We ran r²SCAN-L on SrMg2In9 in P4/mmm and found that its density of states within about 0.4 eV of the Fermi level is 0.452 states/eV per atom. We ran OFR2 on RuCoCu2Al6 in P3m1 and found that its density of states within about 0.4 eV of the Fermi level is 0.393 states/eV per atom. When a Ga-for-In substitution (GaIn) in Ti5In2N3 in R-3m (1-in-8 replacement) is calculated with r²SCAN+D3(BJ), the density of states within about 0.4 eV of the Fermi level is 0.488 states/eV per atom. We ran DFT-PBEsol on a vanadium-for-Ti substitution in Sc2TiInO in P4/mmm (1-in-6 replacement) and found that its density of states within about 0.4 eV of the Fermi level is 0.765 states/eV per atom, its spin polarisation near the Fermi level is -3.20 %, its net spin moment of the cell is 0.632 μB and its largest spin moment on one atom is 1.247 μB. When ScCrW4 in Cm is calculated with DFT-HSE06, the density of states within about 0.4 eV of the Fermi level is 0.548 states/eV per atom and the energy of mixing from ScCr5 and ScW5 in the C2/m structure is -19.71 meV/atom. We ran DFT-HSE06 on Mg substituting for V in alpha-Sr2VO4 in I4/mmm (1 in 5) (remark: doubtful: the cell isn't fully relaxed) and found that its density of states within about 0.4 eV of the Fermi level is 0.039 states/eV per atom, its spin polarisation near the Fermi level is 99.95 %, its net spin moment of the cell is 2 μB and its largest spin moment on one atom is 0.440 μB. We ran HISS on a neutral Si vacancy (VSi) (site 3 of 3) in CoSi4 in P3_121 (30-site supercell) (remark: doubtful: the average over energy may be far from the value at the Fermi level itself, and can even change the other way) and found that its density of states within about 0.4 eV of the Fermi level is 0.174 states/eV per atom. When an As-for-In substitution (AsIn) (6-fold site) in Pd2In3 in P-3m1 (1-in-18 replacement) is calculated with HISS, the density of states within about 0.4 eV of the Fermi level is 0.255 states/eV per atom. We ran OFR2 on Sn substituting for As in Ba2As in I4/mmm (1 in 10) and found that its density of states within about 0.4 eV of the Fermi level is 0.510 states/eV per atom. We ran DFT-r2SCAN on A15 Nb3Ga in Pm-3n and found that its density of states within about 0.4 eV of the Fermi level is 1.184 states/eV per atom. We ran BEEF-vdW on Nb2CrMn in P4/mmm and found that its density of states within about 0.4 eV of the Fermi level is 0.751 states/eV per atom. When MoPd2Ge3 in Pmc2_1 is calculated with DFT-r2SCAN, the density of states within about 0.4 eV of the Fermi level is 0.293 states/eV per atom. When ordered Zr0.5Ti0.5Ni2Si6 in C2/m is calculated with DFT (LDA), the density of states within about 0.4 eV of the Fermi level is 0.436 states/eV per atom. We ran rMS-RPBEl on a Cr-for-Mo substitution (CrMo) in α-molybdenum diboride in P6/mmm (1-in-8 replacement) and found that its density of states within about 0.4 eV of the Fermi level is 0.494 states/eV per atom, its spin polarisation near the Fermi level is 10.93 % and its largest spin moment on one atom is 2.490 μB. When a neutral Mg vacancy (VMg) (14-fold site) in Mg8YAg4 in C2/m (26-site supercell) is calculated with DFT-PBEsol, the density of states within about 0.4 eV of the Fermi level is 0.500 states/eV per atom. We ran DFT-PBEsol on Ni substituting for Fe in Sr3Fe2GaO9 in P-3m1 (1 in 6) and found that its density of states within about 0.4 eV of the Fermi level is 0.238 states/eV per atom, its spin polarisation near the Fermi level is -12.99 %, its net spin moment of the cell is 16.96 μB and its largest spin moment on one atom is 2.426 μB. When a neutral Sc-on-Si antisite (next to 6 Sc and 3 Zr) in ScZrSi in P-62m (27-atom cell) is calculated with DFT-HSE06, the density of states within about 0.4 eV of the Fermi level is 0.704 states/eV per atom. We ran AM05 on hexagonal tantalum heminitride in P-31m and found that its density of states within about 0.4 eV of the Fermi level is 0.376 states/eV per atom. We ran DFT-HSE06 on Lu substituting for Pd (site 1 of 2) in TiAl3-type Pd3In in I4/mmm (1 in 24) and found that its density of states within about 0.4 eV of the Fermi level is 0.265 states/eV per atom. When a neutral Ru-on-Nb antisite in ZrNbRu2 in Fm-3m (32-atom cell) is calculated with DFT-r2SCAN, the density of states within about 0.4 eV of the Fermi level is 0.745 states/eV per atom. We ran DFT-HSE06 on V substituting for Mo (6-fold site) in tetragonal Mo5Si3 in I4/mcm (5% V) and found that its density of states within about 0.4 eV of the Fermi level is 0.461 states/eV per atom. We ran DFT-PBEsol on SmCoGe in Pnma and found that its density of states within about 0.4 eV of the Fermi level is 2.810 states/eV per atom, its spin polarisation near the Fermi level is 76.77 % and its largest spin moment on one atom is 5.444 μB. When a neutral Nb vacancy (site 3 of 3) in HfNb6AlC4 in P-6m2 (48-atom cell) is calculated with r²SCAN-L, the density of states within about 0.4 eV of the Fermi level is 0.499 states/eV per atom. When a Bi-on-Ir substitution in post-perovskite calcium iridate (1 in 6) is calculated with HSE12s, the density of states within about 0.4 eV of the Fermi level is 0.224 states/eV per atom. We ran DFT-HSE06 on a Sb-for-Au substitution (Sb_{Au}) in A15 V3Au (x_Sb = 25%) and found that its density of states within about 0.4 eV of the Fermi level is 0.656 states/eV per atom. When a Li-for-Mg substitution (LiMg) (12-fold site) in Mg2Rh in P-62m (1-in-18 replacement) is calculated with BEEF-vdW, the density of states within about 0.4 eV of the Fermi level is 0.354 states/eV per atom. When A15 V3Ir in Pm-3n is calculated with mBEEF, the density of states within about 0.4 eV of the Fermi level is 0.724 states/eV per atom. We ran MGGAC on ordered Hf2.5Zr0.5VN4 in P4mm and found that its density of states within about 0.4 eV of the Fermi level is 0.478 states/eV per atom. We ran MS1 on W substituting for Ta in La2TaIr3Si4 in P-4m2 (1 in 4) and found that its density of states within about 0.4 eV of the Fermi level is 0.594 states/eV per atom. We ran DFT-r2SCAN on a Sb-for-Bi substitution (SbBi) in Pt5GaBi in P4/mmm (1-in-4 replacement) and found that its density of states within about 0.4 eV of the Fermi level is 0.342 states/eV per atom. When ordered Ta0.5Nb0.5 in R-3m is calculated with OFR2, the density of states within about 0.4 eV of the Fermi level is 0.932 states/eV per atom and the energy of mixing from Nb and Ta in the Fd-3m structure is -26.34 meV/atom. We ran DFT-r2SCAN on a neutral Ag antisite on the Au site (AgAu) in AuAg2 in I4_1/amd (24-site supercell) and found that its density of states within about 0.4 eV of the Fermi level is 0.285 states/eV per atom.